r²SCAN+D4 gives ScSI (space group P3m1) a heat of formation of -1.82 eV atom⁻¹.
r2SCAN predicts that NbGaSb (space group P4/nmm) has a heat of formation of -0.31 eV atom⁻¹.
r2SCAN predicts that TaVMoOs (space group F-43m) has a heat of formation of -0.36 eV atom⁻¹.
r2SCAN gives CsMnCrBr6 (space group P63/mmc) a heat of formation of -1.16 eV atom⁻¹.